Calculated properties

Formula  Case  Theory  Remark  Result
reaction cyclo[CCHCHCHCH]* → cyclo[CCCHCHCH]* + H* on Mo/Si-terminated tetragonal MoSi2(110)  -  r²SCAN+rVV10//rev-vdW-DF2  not checked against measurements  reaction energy (each species adsorbed separately) -0.64 eV
a-SiO2 (4.1 OH/nm²)  reaction [C4H12NSi]* + Mo(C6H6)2 → [C4H12NSi]Mo(C6H6)* + C6H6 at a full inhibitor layer of bis(dimethylamino)dimethylsilane (bound by SiMe2(NMe2)2 + H* → SiC4H12N* + C2H7N; 2.1 per nm²), lateral cell area: 1.45 nm²  rev-vdW-DF2//r²SCAN+rVV10  not checked against measurements; a structure isn't fully relaxed; one patch of a glass that a learned potential made; the slab has a lower form  reaction energy (from the separated reactants to the separated products) 1.96 eV
splitting of adsorbed Ta(NH3)F4 into adsorbed Ta(NH2)F4 and one hydrogen adatom on the nitrogen-terminated (10-11) plane of epsilon-phase TaN  -  optB88-vdW//rev-vdW-DF2  this method puts whole depositions too far uphill  reaction energy (each species adsorbed separately) -1.09 eV
surface reaction RuHOF3* + H* ⟶ RuOF3* + H2* on the Ru(0001) slab  -  r²SCAN+rVV10//rev-vdW-DF2  this method puts whole depositions too far uphill  reaction energy (each species adsorbed separately) 0.23 eV